formula  space group  case  method  remark  result
Ge4SeTe3  Cm  neutral Te vacancy (site 2 of 2), 24-atom cell  DFT (PBEsol)  -  computed electronic gap between occupied and empty levels 0.067 eV
Rb1 S1 Tl1  C2/m  neutral Tl antisite on the S site, 36-atom simulation cell  DD-r²SCANH  -  computed electronic gap between occupied and empty levels 1.575 eV; M$_{tot}$ per cell 1 Bohr magnetons; maximum site-projected spin moment 0.117 Bohr magnetons
Bi1 Ga1 Zn1  F-43m  neutral missing Zn atom, 24-atom simulation cell  r²SCAN+SOC  -  computed electronic gap between occupied and empty levels 0.000 eV
rock-salt SnTe  Fm-3m  Ti substituting for Sn, 1 in 16  r²SCAN0  doubtful: the run may have ended in a false, metastable or unconverged electronic or spin state  computed electronic gap between occupied and empty levels 0.000 eV
zincblende indium monoarsenide  F-43m  S substitutional on As, substitution level 1/16  AM05  -  computed electronic gap between occupied and empty levels 0.000 eV
Al1 Co1 Mn2  F-43m  Hf substitutional on Mn (next to 4 Co and 4 Mn), substitution level 1/16  DFT (PBEsol)  doubtful  computed electronic gap between occupied and empty levels 0.000 eV
wurtsalt ZnZrN2  P3m1  Ge substituting for N (6-fold site), 1 in 18  r²SCAN+D3(BJ)  -  computed electronic gap between occupied and empty levels 0.466 eV
La4 O2 Sn3 Sr2  I4/mmm  neutral H interstitial defect, 33-atom simulation cell  HSE06 hybrid DFT  -  computed electronic gap between occupied and empty levels 0.000 eV
Nb3 Se5  P1  S substitutional on Se (site 4 of 10), substitution level 1/30  r²SCAN+D3(BJ)  -  computed electronic gap between occupied and empty levels 0.000 eV
Cu3 La3 Sb4  I-43d  -  GAM  -  computed electronic gap between occupied and empty levels 0.161 eV
C1 Si7 Sn8  Cm  In substitutional on Sn (site 2 of 8), substitution level 1/24  DFT (PBEsol)  -  computed electronic gap between occupied and empty levels 0.000 eV
La2 Lu1 O6 Y1  P2$_1$/c  Ti substitutional on Lu, substitution level 1/4  DD-PBE0  -  computed electronic gap between occupied and empty levels 3.255 eV; M$_{tot}$ per cell 1 Bohr magnetons; maximum site-projected spin moment 0.746 Bohr magnetons
Ba1 Br1 Cl1  Pnma  neutral missing Ba atom, 24-atom simulation cell  r²SCAN+D4  -  computed electronic gap between occupied and empty levels 2.155 eV
RhSbO4  I41md  neutral Sb vacancy, 24-atom cell  DFT (PBEsol)  -  computed electronic gap between occupied and empty levels 0.000 eV
YSc2In3Te6  C2/m  Sb substituting for Te (site 1 of 2), 1 in 18  HSE06 hybrid DFT  -  computed electronic gap between occupied and empty levels 0.000 eV
Al1 As4 In5 Sb2  P1  neutral missing As atom (site 1 of 4), 24-atom simulation cell  r²SCAN+SOC  -  computed electronic gap between occupied and empty levels 0.000 eV